At the r2SCAN level, an O atom (neighbours Ga at 1.86 Å (which has 5 O), Zn at 2.08 Å (5 O), In at 2.25 Å (5 O); 3.36 Å from the defect) at an O vacancy holding one H (charge -1; as H on metal; the missing O was bonded to 3 In and 1 Ga; nearest metals Zn at 1.4 Å, In at 1.8 Å, In at 2.3 Å, Ga at 3.0 Å and Ga at 3.5 Å) in low-density a-InGaZnO$_{4}$ (ρ = 5.53 g/cm³) (remark: such values missed their lab check; a learned potential made the glass; metals trap two of the electrons, and in HSE06 such forms are almost never as stable as charge +1; includes a lasting rearrangement of the glass) shows an oxygen-17 quadrupolar coupling C_Q of 5.08 MHz and an electric field gradient asymmetry parameter of 0.78.
According to LAK on r2SCAN geometries, an O atom (bonded to 2 Ga and 1 Zn; 3.51 Å from the defect) at interstitial H (charge -1; as a hydroxyl; nearest metals Ga at 2.4 Å, In at 2.7 Å, In at 2.8 Å, Ga at 3.1 Å and Zn at 3.4 Å) in amorphous oxide with a metal composition of In:Ga:Zn = 1:3:2 (remark: such values missed their lab check; a learned potential made the glass; metals trap two of the electrons, and in HSE06 such forms are almost never as stable as charge +1) has an oxygen-17 quadrupolar coupling C_Q of 5.49 MHz.
According to LAK on r2SCAN geometries, an O atom (bonded to 4 In; 2.80 Å from the defect) at an O vacancy (charge 0; the missing O was bonded to 3 In; nearest metals In at 1.5 Å, In at 1.9 Å, In at 2.6 Å, In at 3.0 Å and In at 3.5 Å) in amorphous oxide with a metal composition of In:Ga:Zn = 10:1:1 (remark: such values missed their lab check; a learned potential made the glass) has an oxygen-17 quadrupolar coupling C_Q of 1.31 MHz.